Calculated properties

Within r2SCAN, an In atom (bonded to 4 O; 3.32 Å from the defect) at an O vacancy (charge 0; the missing O was bonded to 2 Ga and 1 Zn; nearest metals Ga at 1.6 Å, Zn at 1.6 Å, Ga at 1.7 Å, Zn at 3.1 Å and In at 3.3 Å) in amorphous InGaZnO4 (remark: not checked against measurements; a learned potential made the glass; with the core hole its sign may differ) is found to have an initial-state In 1s core-level binding energy shift relative to the In average in the defect-free film of 0.15 eV and an initial-state In 1s core-level shift (CLS) from the same atom's binding energy in the pristine structure of 0.06 eV.